Calculated properties

compound	case	functional	remark	result
the reaction CHOH* → HCO* + H* on Al/Cu-terminated η2-CuAl(001) (axes b < c < a)	-	RPBE//rev-vdW-DF2	not checked against measurements	ΔE_rxn (species adsorbed separately) -0.60 eV
heteroepitaxial Si₀.₅Ge₀.₅ on Si(001) constrained to the substrate's in-plane lattice constant	Si atom (bonded to 2 Si at 2.35 to 2.59 Å and 2 Ge at 2.38 to 2.49 Å; 2.1 Å from the defect's centre; 3.5 Å into the Si0.5Ge0.5 from the interface) at a Ge vacancy (charge -2; 2.1 Å into the Si0.5Ge0.5 from the interface) in a stack	hybrid DFT (HSE06)	one small model of the interface	Si IAO charge (ground state) 0.00 e
tin substituting for indium together with added fluorine near the amorphous HfO₂/amorphous In₂O₃ interface	depth in a-In₂O₃ = 0.3 Å, relative to interface 1	TASK	one site in one model; the glass itself may hold the carrier; includes a wider rearrangement of the stack; involves a charge at which the stack's own anions bond to each other; its depth differs with its charge; the same calculation in HSE06 missed its lab check	+2/0 CTL referenced to the VBM of amorphous In₂O₃ 0.40 eV
H-substituted rutile GeO₂ (P42/mnm) ([H] = 2.2×10²¹ cm⁻³, 3.12% of O sites)	non-SOC calculation, ordered array of neutral impurities, host at its undoped r2SCAN lattice constants	HSE06 on r2SCAN geometries	this method missed its lab check; dopant states pin the Fermi level, so the carrier count is an estimate	rigid-band blue shift of the absorption edge of the undoped host at the same electron density 1.148 eV; m*_opt (undoped host, rigid bands, same electron concentration) 0.413 m_0; unscreened Drude plasma frequency of the pure host with equivalent rigid-band electron doping 1.71 eV
a-In-Ga-O (cation ratio In:Ga = 1:2)	In atom (neighbours O at 2.09, 2.15, 2.17, 2.18, 2.20 and 2.30 Å; nearest metal In at 3.04 Å; 4.76 Å from the defect) at an O vacancy (charge +1; the missing O was bonded to 3 Ga; nearest metals Ga at 1.6 Å, Ga at 1.8 Å, Ga at 2.1 Å, In at 3.1 Å and Ga at 3.6 Å)	HSE06 on r2SCAN geometries	a learned potential made the glass; it may ionize in a larger cell; this form is never the stable one in HSE06	s-orbital spin population in the atom's PAW sphere 0.003 electrons; l = 1 projected spin population in the atom's PAW augmentation sphere 0.001 electrons; d component of the site-projected spin magnetisation (PAW sphere) 0.001 electrons
the gas-phase protolysis TaBr5 + H2O2 → Ta(OOH)Br4 + HBr	-	ωB97M-V//ωB97X-D3(BJ)	this method missed its lab check on transition metals' reaction enthalpies	ΔH_r(T = 298 K) -28.3 kJ/mol; reaction Gibbs free energy (T = 100 °C, p = 1 bar) -23.2 kJ/mol; reaction Gibbs free energy (T = 200 °C, p = 1 bar) -22.3 kJ/mol; reaction Gibbs free energy (T = 300 °C, p = 1 bar) -21.6 kJ/mol; reaction Gibbs free energy (T = 400 °C, p = 1 bar) -21.1 kJ/mol
alpha-alumina	Niᵢ defect, total magnetic moment 1 μB for q = +3 and 2 μB for q = +2	DFT (r2SCAN)	such values missed their lab check	ħω_eff, charge state q = +3, along the +3/+2 configuration coordinate 64 meV; lattice relaxation energy in charge state +2, starting from the relaxed structure of charge state +3 1.36 eV; S_HR in charge state +2, from the geometry of charge state +3 18; ħω_eff, charge state q = +2, along the +3/+2 configuration coordinate 67 meV; full width at half maximum of the emission band at 0 K for electron capture at charge +3 0.79 eV
alpha-tin monoxide	In_{Sn} defect	DD-RSH-CAM	this charge state isn't settled	nearest-neighbour distance d_NN of In (neighbour: O), charge +1 2.27 Å; Δr(In) from the lattice site, q = +1 0.08 Å; nearest-neighbour distance d_NN of In (neighbour: O), charge 0 2.31 Å; Δr(In) from the lattice site, q = 0 0.10 Å
amorphous InGaZnO4 with 6.9 OH per nm²	surface Ga atom (bonded to 3 O, and to N of the adsorbate; 1.2 Å below the adsorbate-free surface's top heavy atom) beside intact adsorbed Ga(NMe2)3, coverage 0.86 per nm²	r2SCAN+rVV10	one small patch, and a learned potential made the glass; the surface is metastable, as it has a lower form; a bond of the surface opens	Ga-O bond length (min) 1.83 Å; longest Ga–O bond length 1.87 Å; gallium–nitrogen bond distance to the adsorbate 1.99 Å
hydroxylated m-HfO₂(1̄11) (2.3 terminal OH and 2.3 μ-OH per nm²)	band of the bend of OH bonded to two Hf (the 2nd highest in wavenumber of 4 such; one mode per cell) at the reacting site after the step O-HfCl3* + H2O → O-HfCl2(OH)* + HCl (earlier: HfCl4 binds at O-H and loses Cl as HCl), lateral cell size 1.3 nm²	r2SCAN+rVV10	such values missed their lab check in r2SCAN+rVV10; the product may have lower forms	wave number (harmonic) 775 cm^-1
the reaction CH2C(O)O* + O* → CHC(O)O* + OH* on Pt(111)	-	harmonic transition-state theory on optB88-vdW//rev-vdW-DF2	the same calculation in rev-vdW-DF2 missed its lab check on barriers	log10 of the forward rate constant in site⁻¹ s⁻¹ at 200 °C and unit coverages 0.9; log10 of the forward rate constant in site⁻¹ s⁻¹ at 300 °C and unit coverages 3.1; log10 of the forward rate constant in site⁻¹ s⁻¹ at 400 °C and unit coverages 4.6; log10 of the backward rate constant in site⁻¹ s⁻¹ at 300 °C and unit coverages 2.5
diffusion of the interstitial H along the coincidence interface of RuAl(110) with Si-terminated 3C-SiC(111)	lattices matched 13:20 by surface cells, in-plane rotation 16.1°, SiC lattice strained to fit by 0.8% and -1.3%	RPBE	the same calculation in r2SCAN missed its lab check; an idealized interface	energy change on moving the defect from bulk RuAl to the boundary (negative if energetically favourable) -0.68 eV